DFT results

## NiCuGa$_4$ (No. 69), Zn$_\text{Ni}$ center, 1 in 4
r2SCAN results
mean distance from the doped site to its 10 nearest neighbours: 2.604 Å
change in volume per atom: 2.306 %

## Al$_2$B$_4$N$_5$P (No. 146)
PET-MAD-S 1.6+D3(BJ) (machine-learned potential) results
bulk modulus: 106 GPa

## chalcopyrite AgInS$_2$ (No. 122), Cr$_\text{In}$ center, 1 in 10
PBEsol results
substitution energy: 1.01 eV

## LaV6Sn6 (P6/mmm)
PBEsol results
computed band gap: 0.00 eV

## InBiO$_4$ (No. 13), N$_\text{O}$ center (next to 2 Bi and 1 In), 1 in 16
PBEsol results
net spin moment of the cell: 1.074 μB
largest spin moment on one atom: 0.774 μB

## Mn$_2$CoZn (No. 99)
HSE06 results
net magnetic moment: 2.10 μB/atom

## A15 V$_3$Au (No. 223)
r2SCAN results
density of states within about 0.4 eV of the Fermi level: 1.336 states/eV per atom

## Pt$_3$Sn (No. 194), (0001) facet, 4.6 Å film
r2SCAN+D3(BJ)+SOC results
density of states within about 0.2 eV of the Fermi level: 0.994 states/eV per atom

## In$_2$GaAsSb$_2$ (No. 22)
PBEsol results
density of states within about 0.4 eV of the Fermi level: 0.428 states/eV per atom

## Ti$_3$GaN (No. 127)
LDA results
remark: doubtful: it includes the strain energy of another functional's geometry
formation energy: -1.25 eV/atom

## Sc$_5$Sb$_4$Te (No. 87), (001) facet, 5.8 Å film
HSE06 results
density of states within about 0.2 eV of the Fermi level: 0.324 states/eV per atom

## CaTi2InGa3 (Fmm2)
PET-OMat-S (machine-learned potential) results
transverse speed of sound in a polycrystal: 2.684 km/s
elastic Debye temperature: 331.6 K

## ZnRe$_2$O$_8$ (No. 164), isolated sheet, 2 layers
rev-vdW-DF2 results
electron affinity: 5.12 eV

## L12 Pd$_3$Cu, (111) facet, 11.0 Å film
HISS results
work function: 5.22 eV

## Cu$_5$Si$_2$S$_7$ (No. 5), N$_\text{i}^{0}$ center, 28-atom cell
r2SCAN results
largest shift of a host atom: 0.718 Å

## InGaAl3Sb5 (Cm, no. 8)
r2SCAN results
formation energy: -0.24 eV/atom

## Sc$_2$AsO (No. 166), Cl$_\text{O}$ center, 14.3% Cl
r2SCAN+D3(BJ) results
density of states within about 0.4 eV of the Fermi level: 0.353 states/eV per atom

## RuCoCu$_2$ (No. 123), (110) facet, 8.8 Å film
LDA results
net magnetic moment: 0.56 μB/atom

## Mn$_3$SnC (No. 221), B$_\text{C}$ center, 1 in 7
PBEsol results
substitution energy: 0.29 eV

## Y8As3PS4 (R-3m), neutral As-on-S antisite (site 2 of 2), 32-atom cell
r2SCAN results
mean outward shift of the defect site's first shell of neighbours: 0.011 Å
largest shift of a host atom: 0.025 Å

## Ga$_3$AlPSb$_3$ (No. 25)
SCAN+rVV10 results
computed widest gap near the Fermi level: 0.261 eV
computed gap between filled and empty levels: 0.261 eV

## RuAl12 (Im-3), (001) surface, 3.7 Å film
r2SCAN+rVV10 results
work function: 4.14 eV

## Ba$_3$Cu$_2$O$_5$, slab model of the (010) surface, about 8 Å thick (on the ordered crystal's own axes), with Sr for the outermost Ba
HSEsol results
ionization energy: 4.08 eV

## CsBi$_2$F$_7$, slab model of the (100) surface, about 7 Å thick (on the ordered crystal's own axes), with Cl for the outermost F
PBEsol results
ionization energy: 7.28 eV